DFT results

K2NiF4-type Ca2SiO4, (001)-oriented surface, 11.6 Å film
functional: PBEsol
ionization energy: 4.12 eV

TiVMo6 in P4/mmm, Sn-on-vanadium substitution, 1 in 4
functional: MS1
remark: doubtful: it includes the strain energy of another functional's geometry
substitution energy: 1.32 eV

ordered Sr0.5Ca0.5Ga in Amm2, (010)-oriented surface, 8.2 Å film
functional: HSE06
work function: 2.74 eV

Mg2TiGeN4 in Pmn21
functional: PET-OMat-S+D3(BJ) (machine-learned potential)
shear modulus (Hill average): 67.02 GPa
Young's modulus (Hill average): 174.5 GPa
highest zone-centre vibration of the computed cell: 762.5 cm⁻¹
Poisson's ratio (Hill average): 0.302
longitudinal speed of sound in a polycrystal: 7.809 km/s
transverse speed of sound in a polycrystal: 4.159 km/s

Rb2PBr5 in I4mm
functional: r²SCAN
volume: 35.8 Å³/atom

AgGaSn2 in P4/mmm
functional: PBEsol
density of states within about 0.4 eV of the Fermi level: 0.381 states/eV per atom

Y4Ru3Ni, (100) film, about 7 Å thick ({110} on the underlying cubic axes), with Co for the outermost Ni
functional: HSE06
calculated band gap: 0.00 eV

4Hb-TaSe2 in P63/mmc, N-on-Se substitution (site 1 of 2), 1 in 24
functional: r2SCAN+rVV10
substitution energy: 0.11 eV

TaNb2Si5Ge in P1
functional: PET-OMAD-S (machine-learned potential)
shear modulus (Hill average): 119.0 GPa
Young's modulus (Hill average): 287.9 GPa
highest zone-centre vibration of the computed cell: 383.2 cm⁻¹
energy of mixing from TaNb2Ge6 and TaNb2Si6 in the C222 structure: 6.589 meV/atom
Poisson's ratio (Hill average): 0.209
longitudinal speed of sound in a polycrystal: 6.649 km/s

ScCoZn in P31m, neutral H at an interstitial site, 27-atom cell
functional: r²SCAN
density of states within about 0.4 eV of the Fermi level: 0.719 states/eV per atom

WCrO4 in Cmmm
functional: HSE06
remark: not the ground state
net magnetic moment: 0.52 μB/atom

Ti4Ru in R-3m, (11-20)-oriented surface, 4.4 Å film
functional: r2SCAN+SOC
density of states within about 0.2 eV of the Fermi level: 1.581 states/eV per atom